Task: estimate the PBEsol result for the band of the Si-H stretch of SiH bonded to two Cl and Si (one mode per cell) at the reacting site after the step SiH2Cl2(g) → SiHCl2* + H* (at the two atoms of one dimer (bare Si and bare Si)) on clean Si(001)-2×1 (2.4 nm² cell) (remark: the product may have lower forms).
Answer: ω<sub>harm</sub> 2136 cm⁻¹

Q: What does rev-vdW-DF2 give for the band of the Si-I stretch of I bonded to Si (mixed with the skeletal bend at SiH2 bonded to I and O; one mode per cell) at the reacting site before the step O-SiH2I* + H2O → O-SiH2(OH)* + HI (earlier: SiH2I2 binds at O-H and loses I as HI) on α-cristobalite SiO<sub>2</sub>(101) surface with 4.9 single silanol groups per nm² (1.6 nm² surface cell) (remark: such values missed their lab check in r2SCAN+rVV10; less sure, as it couples to atoms that were held)?
A: The ω<sub>harm</sub> is 340 cm⁻¹.